Simulation summary

| Compound | Space group | System | Functional | Result |
|---|---|---|---|---|
| Sc4Ga2O | No. 227 | temperature: 300, grain: 20 | Boltzmann equation in PBEsol | mean relative phonon linewidth at room temperature (BTE, PBEsol) 3.21 %; ratio of off-diagonal to total phonon thermal conductivity at room temperature in a PBEsol BTE calculation 17.35 % |
| Ni2SiO4 | Fd-3m | temperature: 300 | Boltzmann equation in PBEsol | mean relative phonon linewidth at room temperature (BTE, PBEsol) 1.30 %; ratio of off-diagonal to total phonon thermal conductivity at room temperature in a PBEsol BTE calculation 2.28 % |
| YbMg2Bi2 | P-3m1 | temperature: 300 | Boltzmann equation in PBEsol | mean relative phonon linewidth at room temperature (BTE, PBEsol) 1.30 %; ratio of off-diagonal to total phonon thermal conductivity at room temperature in a PBEsol BTE calculation 1.97 % |
| α-Cu3V2O8 | - | temperature: 300 | Boltzmann equation in PBEsol | mean relative phonon linewidth at room temperature (BTE, PBEsol) 4.95 %; ratio of off-diagonal to total phonon thermal conductivity at room temperature in a PBEsol BTE calculation 18.94 % |
| Ba5Ga6O14 | No. 36 | temperature: 300 | Boltzmann equation in PBEsol | mean relative phonon linewidth at room temperature (BTE, PBEsol) 3.80 %; ratio of off-diagonal to total phonon thermal conductivity at room temperature in a PBEsol BTE calculation 40.48 % |
| RbGdCdTe3 | No. 63 | temperature: 300 | Boltzmann equation in PBEsol | mean relative phonon linewidth at room temperature (BTE, PBEsol) 3.31 %; ratio of off-diagonal to total phonon thermal conductivity at room temperature in a PBEsol BTE calculation 12.39 % |
| grattarolaite (Fe3O3(PO4)) | R3m | temperature: 300 | Boltzmann equation in PBEsol | mean relative phonon linewidth at room temperature (BTE, PBEsol) 3.49 %; ratio of off-diagonal to total phonon thermal conductivity at room temperature in a PBEsol BTE calculation 11.36 % |
| Fe2TiO5 | No. 63 | temperature: 300, grain: 50 | Boltzmann equation in PBEsol | mean relative phonon linewidth at room temperature (BTE, PBEsol) 4.55 %; ratio of off-diagonal to total phonon thermal conductivity at room temperature in a PBEsol BTE calculation 11.97 % |
| AgInTeSe | I212121 | temperature: 300 | Boltzmann equation in PBEsol | mean relative phonon linewidth at room temperature (BTE, PBEsol) 4.86 %; ratio of off-diagonal to total phonon thermal conductivity at room temperature in a PBEsol BTE calculation 6.23 % |
| Ba3In2O6 | I4/mmm | temperature: 300, grain: 20 | Boltzmann equation in PBEsol | mean relative phonon linewidth at room temperature (BTE, PBEsol) 11.58 % |
| Mg2ScCr3S8 | No. 166 | temperature: 300 | Boltzmann equation in PBEsol | mean relative phonon linewidth at room temperature (BTE, PBEsol) 0.90 %; ratio of off-diagonal to total phonon thermal conductivity at room temperature in a PBEsol BTE calculation 2.35 % |
| Hg3CdTe4 | No. 215 | temperature: 300 | Boltzmann equation in PBEsol | mean relative phonon linewidth at room temperature (BTE, PBEsol) 3.90 %; ratio of off-diagonal to total phonon thermal conductivity at room temperature in a PBEsol BTE calculation 5.84 % |